Calculated properties

[PBE0-D3(BJ)//ωB97X-D3(BJ)] gaseous Sc(OH), name: hydroxoscandium: singlet-to-triplet electronic energy change = 0.10 eV
[ωB97M-V//ωB97X-D3(BJ)] gaseous MoMeF4⁺, singlet, cation of: tetrafluoro(methyl)molybdenum (remark: a ground state's spin is unsure): singlet-to-triplet electronic energy change = -0.01 eV
[PBE0-D3(BJ)//ωB97X-D3(BJ)] gaseous HfCp2(OMe)⁻, singlet, anion of: bis(cyclopentadienyl)(methoxo)hafnium (remark: more diffuse functions might bind the anion more; the ion is at best metastable): singlet-to-triplet electronic energy change = 0.34 eV
[ωB97M-V//ωB97X-D3(BJ)] gaseous ZrCl2(NH2)⁻, singlet, anion of: amidodichlorozirconium: singlet-to-triplet electronic energy change = 0.29 eV
[ωB97M-V//ωB97X-D3(BJ)] gaseous Ir(C4H6)⁻, singlet, anion of: (butadiene)iridium: singlet-to-triplet electronic energy change = 0.27 eV
[PBE0-D3(BJ)//ωB97X-D3(BJ)] gaseous IrF3(OH)⁺, singlet, cation of: trifluoro(hydroxo)iridium (remark: a ground state's spin is unsure): singlet-to-triplet electronic energy change = 0.05 eV, electronic energy difference E(quintet) − E(singlet) = 0.21 eV
[ωB97M-V//ωB97X-D3(BJ)] gaseous Hf(MeCp)2Me⁻, singlet, anion of: methylbis(methylcyclopentadienyl)hafnium: singlet-to-triplet electronic energy change = 0.34 eV
[r²SCAN-D4//ωB97X-D3(BJ)] gaseous AlO2⁺, singlet, rearranged, cation of: aluminium dioxide (remark: a ground state's spin is unsure): singlet-to-triplet electronic energy change = 0.21 eV